Simulation summary

* In3GaTe2Se2 (Pm), isolated sheet, 2-layer: r2SCAN+D3(BJ) calculated smallest direct gap 1.207 eV
* Ca2CdAsBi (100) surface (Cmc2_1), 6.7 Å thick film: HSE calculated smallest direct gap 0.482 eV
* calcium silver fluoride (Ca3Ag2F8) (P2/m), (100) slab, 13.3 Å thick film: HSE03+SOC calculated smallest direct gap 3.540 eV
* Pb2HgS2I2 (C2/m), (010) surface, 11.1 Å film: TM calculated smallest direct gap 2.359 eV
* potassium cuprate(III) (Cmcm), (100) slab, 6.7 Å thick film: r2SCAN+D3(BJ)-ATM calculated smallest direct gap 0.715 eV
* magnesium zinc oxide (MgZn5O6) (C2/m): HISS calculated smallest direct gap 4.194 eV
* Hg2SeTe (I-42d), (110) surface, 6.7 Å film: LDA calculated smallest direct gap 0.577 eV
* sodium lithium zinc oxide (NaLiZnO2) (C2/m), (100) slab, 10.5 Å thick film: GGA-PBEsol calculated smallest direct gap 1.848 eV
* rock-salt SrS (Fm-3m), (110) surface, 4.2 Å film: HISS calculated smallest direct gap 3.934 eV [measured: bulk SrS (NaCl type, Fm-3m): smallest direct gap = 4.83 eV (single crystal, 2 K, direct gap at X point)]
* magnesium silver chloride (MgAgCl3) (P2_1/m), (010) slab, 13.0 Å thick film: HISS calculated smallest direct gap 5.048 eV
* TaOsSb, (110) film, about 13 Å thick (on the ordered crystal's own axes), with Bi for the outermost Sb: MGGAC (remark: doubtful: the gap is so narrow that the bands may be crossed or inverted) calculated smallest direct gap 0.200 eV
* In2Ga2S3Se3 (100) surface (C2), 9.5 Å thick film: HSE calculated smallest direct gap 1.523 eV